r2SCAN+rVV10 gives La$_{6}$ScSe$_{8}$ [No. 225] a mean Bader charge (La) of 1.62 e, a mean Bader charge (Sc) of 1.73 e and a mean Bader charge (Se) of -1.43 e.